Simulation summary

At the HSE06 level, H_i-F_O in θ-Al2O3 (C2/m) (most stable geometry for each charge state) (remark: the pair may not be bound; not checked against measurements) shows a change in formation energy at a hydrostatic volume change of -1.5% (charge +2, Fermi level at the valence band top) of 89 meV, a change in formation energy at a hydrostatic volume change of +1.5% (charge +2, Fermi level at the valence band top) of -93 meV, a change in formation energy at -2% biaxial strain in the (001) plane (charge +2, Fermi level at the valence band top) of 219 meV, a change in formation energy at +2% biaxial strain in the (001) plane (charge +2, Fermi level at the valence band top) of -214 meV, a change in formation energy at -1% strain under uniaxial stress along [100] (charge +2, Fermi level at the valence band top) of 20 meV and a change in formation energy at +1% strain under uniaxial stress along [100] (charge +2, Fermi level at the valence band top) of -21 meV.

According to HSE06, a Ru_In center in cubic In2O3 (most stable geometry for each charge state) (remark: the supercell may bias an open shell's anisotropy; not checked against measurements) has a change in formation energy at a hydrostatic volume change of -1.5% (charge +2, Fermi level at the valence band top) of -71 meV, a change in formation energy at a hydrostatic volume change of +1.5% (charge +2, Fermi level at the valence band top) of 65 meV, a change in formation energy at -2% biaxial strain in the (001) plane in the most favourable orientation (charge +2, Fermi level at the valence band top) of -30 meV, a change in formation energy at +2% biaxial strain in the (001) plane in the most favourable orientation (charge +2, Fermi level at the valence band top) of 143 meV, a change in formation energy at -1% strain under uniaxial stress along [110] in the most favourable orientation (charge +2, Fermi level at the valence band top) of -26 meV and a change in formation energy at +1% strain under uniaxial stress along [110] in the most favourable orientation (charge +2, Fermi level at the valence band top) of 0 meV.